First-principles data

crystal	space group	functional	remark	mixing energy relative to GaAl₃As₄ and InAl₃As₄ in the Cc structure [meV atom⁻¹]
InGaAl6As8	P1	PBE+D3(BJ)	doubtful: it includes the strain energy of another functional's geometry	1.648